Simulation summary

A (100) slab of lead aluminate (Ama2, No. 40) (against: CdTe) was studied in r2SCAN+rVV10, where its semilocal IP equals 6.29 eV and its electron affinity Eea calculated with a semilocal XC functional equals 2.20 eV.
Within r2SCAN+rVV10, a (0001) slab of Bi2Pb2Ca3O12 (R-3, No. 148) (atoms: as cut) is found to have a semilocal IP of 3.58 eV and an electron affinity Eea calculated with a semilocal XC functional of 1.84 eV.
A (010) slab of aluminum antimonate (Cmmm, No. 65) was studied in r2SCAN+rVV10, where its semilocal IP equals 8.18 eV and its electron affinity Eea calculated with a semilocal XC functional equals 5.83 eV.
Within r2SCAN+rVV10, a (0001) slab of sodium hexachloropalladate(IV) (P-31m, No. 162) is found to have a semilocal IP of 8.08 eV and an electron affinity Eea calculated with a semilocal XC functional of 6.22 eV.